crystal & symmetry & case & theory & remark & highest stable charge [e] & lowest stable charge [e] \\
\hline
zincblende indium monophosphide & - & Pb-for-In substitution & HSE & a lower state may be missing; a further charge may be stable; this method missed its lab check & 1 & 0.00 \\
alpha-tin(II) oxide & P4/nmm & C interstitial & r²SCAN+rVV10 with HSE06 band edges & a lower state may be missing; a further charge may be stable; this method missed its lab check & -1 & -2 \\
monoclinic zirconium(IV) oxide & - & Li-for-Zr substitution & DD-RSH-CAM & a further charge may be stable & 1 & -3 \\
hexagonal boron nitride & - & Au-for-B substitution & HSE & - & 1 & -2 \\
Au-adatom defect on free-standing monolayer GeSe in the puckered phase & - & - & dielectric-dependent range-separated hybrid r²SCAN & - & 1 & -1 \\
alpha-germanium(II) telluride & - & F interstitial & DD-RSH-CAM & a lower state may be missing; this method missed its lab check & 0.00 & -1 \\
Al7BN8 & Cm & H interstitial, chemically ordered alloy & HSE & a lower state may be missing & 1 & -1 \\
substitutional Mg on the W site in freestanding 2H-WS2 monolayer & - & - & HSE & a charge is only barely stable & 1 & -2 \\
zinc-blende GaSb & F-43m & interstitial H & r²SCAN+rVV10 with HSE06 band edges & - & 1 & -1 \\
B4C (tetraboron carbide) & Cm & As-for-C substitution, 2a site, CN = 6 (B), d_avg = 1.74 Å & r²SCAN with HSE06 band edges & this method missed its lab check & 1 & -1 \\
wurtzite CdSe & P63mc & Ge on Se's site & DD-RSH-CAM & a further charge may be stable & 4 & -1 \\
rutile magnesium difluoride & P4_2/mnm & Al-for-Mg substitution & DD-RSH-CAM & a lower state may be missing; a further charge may be stable; this method missed its lab check & 1 & -1 \\